Compound, System, Functional, Remark, "Infrared band strength per cell, summed over the two in-plane axes [km/mol]"
hydroxylated (101) face of α-cristobalite SiO2 with 4.9 OH nm⁻² present as single silanols, "band of the Si-O stretch of OH bonded to Si (mixed with the bend of OH bonded to Si; motion of the slab's own bonds; the lower in wavenumber of 2 such; one mode per cell) at the reacting site before the step Ga-O-H* + HfCl4 → Ga-O-HfCl3* + HCl (earlier: GaMe3 binds at O-H and loses Me as CH4, then H2O replaces the grafted group's Me with OH, releasing CH4 (twice)), 1.6 nm² cell", GGA-PBEsol, "not checked against measurements; another conformer than in r2SCAN+rVV10; rough, from few k-points", 250